Formula & Case & Method & Remark & Result \\
\hline
single-layer WS$_{2}$ & one impact of a neutral 50 eV Ar atom, normal incidence (polar angle 0°), impact parameter 0.1 Å to the highest atom (S), 0.10 Å to top S and 1.73 Å to W 1.6 Å below the top, slab temperature 0 K & RPBE molecular dynamics & not checked against measurements; one trajectory, not a mean & number of the slab's original bonds that stay broken between surviving atoms after relaxing 0.00 \\
additional rhodium atom in the amorphous La$_{2}$Si$_{2}$O$_{7}$ matrix & midgap Fermi level & HSE06 on r2SCAN geometries & not checked against measurements; a learned potential made the glass & charge state with the lowest formation energy 1 e \\